First-principles data

We ran PBE on Ag2HgSiTe4 (I-42m) and found that its enthalpy of formation is -0.1 eV atom⁻¹.